r2SCAN predicts that Al₂AgMn [P4/mmm] has an E_form of -0.2 eV atom⁻¹.
r2SCAN gives RhBaPF [P4/nmm] an E_form of -2.2 eV atom⁻¹.
r2SCAN gives ferroelectric colemanite (CaB₃O₄(OH)₃·H₂O) an E_form of -2.1 eV atom⁻¹.
r2SCAN predicts that Ti₃Hf₄ [P6₃/m] has an E_form of 0.0 eV atom⁻¹.
r2SCAN predicts that In₃IrLa₆ [Pnnm] has an E_form of -0.6 eV atom⁻¹.
r2SCAN+rVV10 gives SrTeBr₆ [C2/m] an E_form of -1.1 eV atom⁻¹.
r2SCAN predicts that NiFe₃Nb₂ [P6₃/mmc] has an E_form of -0.1 eV atom⁻¹.
r2SCAN predicts that Ca7H12I2 [P-6] has an E_form of -0.8 eV atom⁻¹.